Calculated properties

Au2Ga2Sn in P6_3/mmc
functional: HSE06
density of states within about 0.4 eV of the Fermi level: 0.256 states/eV per atom

Mg3Pt2PdGa3 in P-62m
functional: r²SCAN
volume: 16.7 Å³/atom

CrOF3 in P4_1
functional: rVV10
remark: doubtful
computed widest gap near the Fermi level: 1.887 eV

Na2FeSe2 in Ibam
functional: vdW-DF2
remark: not the ground state
largest spin moment on one atom: 3.339 μB